Simulation summary

Within Boltzmann equation in the hybrid HSE06, delafossite CuFeO2 (R-3m) (temperature: 300) is found to have a mean width of the phonons, as a share of their frequency, at 300 K by the Boltzmann equation in HSE06 of 1.90 % and a share of the lattice thermal conductivity that is tunnelling between modes at 300 K by the Boltzmann equation in HSE06 of 1.00 %.
K2TeO3 (P-3) was studied in r2SCAN meta-GGA, where its net moment equals 0.00 μB per atom.
La4SnTe3 (I4/mmm) was studied in r²SCAN+rVV10, where its density equals 6.41 g/cm³, its energy above competing phases equals -3 meV/atom, its cohesive energy equals 5.16 eV/atom and its states at Fermi level equals 0.45 per eV per atom.
Within r²SCAN with the coupling to phonons, Rh2Cu (P-3m1) is found to have a Sommerfeld coefficient γ in r2SCAN, with any correction for spin-orbit coupling of 8.07 mJ/(mol K²).
Within r2SCAN meta-GGA, the (121) surface plane of Ca3Ta2O8 (I41/a) is found to have an ionization potential of 5.88 eV.
Within r2SCAN meta-GGA, the (113) surface plane of CaGa2S4 (Fddd) is found to have a surface energy of 0.51 J/m².
Within r2SCAN meta-GGA, Ba2Si5N8 (Pmn21) is found to have an electronic permittivity of 4.61, a lowest optical vibration of 81 cm⁻¹, a highest vibration at Γ, with the longitudinal shift of 1169 cm⁻¹ and a polar coupling factor 1/ε∞ − 1/ε0 of 0.1301.
MgIr2Sn2 (P-3m1) was studied in optB86b-vdW, where its density equals 11.32 g/cm³, its energy above competing phases equals 31 meV/atom and its states at Fermi level equals 0.40 per eV per atom.
In the lab, K2SnTe5 (I4/mcm) shows a density of 5.02 g/cm³ (tetragonal, X-ray density). Within r²SCAN+rVV10, K2SnTe5 (I4/mcm) is found to have a density of 5.03 g/cm³, an energy above competing phases of -20 meV/atom and a cohesive energy of 2.88 eV/atom.
Within G0W0 from r²SCAN, Ni3Cu4Zn (C2/m) is found to have a lifetime of electrons at 2 eV by G0W0 of 6.9 fs, an inelastic mean free path of electrons at 2 eV by G0W0 of 7.9 nm, an inelastic mean free path of electrons at 5 eV by G0W0 of 1.8 nm, a lifetime of holes at 2 eV by G0W0 of 2.8 fs and an inelastic mean free path of holes at 2 eV by G0W0 of 0.3 nm.
GdTiTaO6 (P312) was studied in r²SCAN+U (remark: the magnetic order is undecided), where its largest atomic moment equals 6.88 μB, its magnetisation equals 0.71 T and its lead of parallel spins over the best other order equals 0.0 meV per magnetic atom.
Within a photodiode's simulation (drift-diffusion from r²SCAN and HSE06, with an input set by hand), MgGeAs2 (I-42d) (wavelength: 940, thickness: 600, diameter: 5, bias: 1.2, gap: HSE06, bands: hse06, shift: -0.18) (remark: with an input set by hand) is found to have a photodiode bandwidth of 78.28 GHz, a quantum efficiency at 940 nm of 19 %, a bandwidth-efficiency product of 14.94 GHz and a saturation current density of 26478.3 A/cm².
CaB2C2 (I4/mcm) was studied in r²SCAN+rVV10, where its net moment equals 0.00 μB per atom.
BiPtTe (P213) was studied in r2SCAN meta-GGA, where its phonon-limited resistivity at 300 K along the best direction in r2SCAN equals 34.93 μΩ cm, its ratio of the highest to the lowest resistivity by direction in r2SCAN equals 1.00, its phonon-limited resistivity at 77 K by Ziman's formula in r2SCAN equals 7.39 μΩ cm, its rise of the phonon-limited resistivity with temperature at 300 K in r2SCAN equals 0.343 % per K, its Drude lifetime of the electrons at 300 K in r2SCAN equals 9.4 fs and its plasma energy in r2SCAN equals 3.85 eV.
Ba2InO3Cl (P4/nmm) was studied in r2SCAN meta-GGA, where its density equals 5.80 g/cm³, its energy above competing phases equals -32 meV/atom and its cohesive energy equals 4.91 eV/atom.
Within r²SCAN+U, Zn2Cr5(PO4)6 (P-1) is found to have a bulk modulus of 146 GPa.